DFT results

With r²SCAN+rVV10 with HSE06 band edges, we obtain for monolayer MoS2 on Ca2N (remark: this method failed a lab check: a barrier's change between two contacts, against spectra) a Schottky barrier Φn of 0.316 eV and a Schottky barrier Φp of 1.76 eV.
With r²SCAN+rVV10 with HSE06 band edges, we obtain for MgCO3(10−14) with an Ir(111) overlayer a Schottky barrier Φn of 3.44 eV.
With r²SCAN+rVV10 with HSE06 band edges, we obtain for baddeleyite-structured HfO2(−111) with an Os(0001) overlayer a Schottky barrier Φn of 2.18 eV.
With r²SCAN+rVV10 with HSE06 band edges, we obtain for Pm-3m CoAl(100) on Fd-3m Ge(100), fit 3 (remark: this method failed a lab check: a barrier's change between two metals on one substrate) a Schottky barrier Φn of 0.443 eV and a Schottky barrier Φp of 0.228 eV.